α-cristobalite SiO2(101) slab with 4.9 single Si–OH groups per square nanometer of surface, reaction Zn-O-H* + SiH3(NiPr2) → Zn-O-SiH3* + HNiPr2 (next cycle's ligand exchange; following O-H* + ZnMe2 → O-ZnMe* + CH4 and then O-ZnMe* + H2O → O-Zn(OH)* + CH4; the grafted Zn is bonded to one O and one OH of the surface), 1.63 nm² cell / r2SCAN+rVV10 (remark: the reference surface relaxed to a lower form) / change in outward dipole moment per cell from the pre-reaction to the post-reaction surface (any gaseous product removed): -0.04 e Å
H/Si(100)-(2×1) with one H at each end of every dimer, reaction Si-H* + La(iPrCp)3 → Si-La(iPrCp)2* + iPrCpH (ligand exchange on a hydrogen-ended surface), 1.18 nm² cell / r2SCAN+rVV10 / change in outward dipole moment per cell from the pre-reaction to the post-reaction surface (any gaseous product removed): 0.46 e Å
unpassivated Si0.5Ge0.5(100), p(2×2) buckled-dimer reconstruction, etch step XeF2(g) → F (on 1 Si) + XeF (on 1 Ge) (XeF2 breaking its Xe-F bond), 1.22 nm² cell / r2SCAN+rVV10 (remark: one random arrangement of the alloy) / out-of-plane dipole change per cell with the reaction products still adsorbed (relative to the surface before reaction, positive outwards): -0.90 e Å
bare amorphous Al2O3, etch step CF3I(g) → CF3 (on 1 O) + I (on 1 Al), with the surface's O-Al and O-Al formed, and O-Al parted (CF3I breaking its C-I bond), 1.11 nm² cell / r2SCAN+rVV10 (remark: one patch of a glass that a learned potential made) / out-of-plane dipole change per cell with the reaction products still adsorbed (relative to the surface before reaction, positive outwards): -0.51 e Å